Simulation summary

Compound & Case & Theory & Remark & Result \\
\hline
α-cristobalite SiO$_{2}$(101) terminated by 4.9 non-geminal single silanol groups per nm² & reaction O-HfCl3* + OH → O-HfCl2(OH)* + Cl (ligand's substitution by a radical; following O-H* + HfCl4 → O-HfCl3* + HCl; the grafted Hf is bonded to one O and one OH of the surface), lateral cell area of 1.63 nm² & RPBE//r²SCAN+rVV10 & not checked against measurements; an electron probably moves on adsorption; the surface has already gained unpaired spins & E$_{ads}$ before reaction (negative = bound) -1.10 eV \\
Si(100)-(2×1), with one H on each dimer atom & reaction Si-H* + SiMe3(NC4H8) → Si-SiMe3* + pyrrolidine (ligand exchange on a hydrogen-ended surface), 1.18 nm² cell & RPBE//r²SCAN+rVV10 & not checked against measurements & E$_{ads}$ before reaction (negative = bound) 0.37 eV; reaction energy after desorption of the gaseous product, relative to the separated reactants 0.44 eV; energy of reaction from isolated reactants to adsorbed products, before any product desorbs 0.68 eV; energy required to desorb the gaseous product -0.24 eV \\